Computed values

At the r²SCAN level, ruthenium tantalum silicide (Ru2TaSi) in Fm-3m shows a V/N of 14.2 Å³/atom.
At the r²SCAN level, platinum indium tin oxide (PtIn16Sn15O56) in R-3m shows a V/N of 12.1 Å³/atom.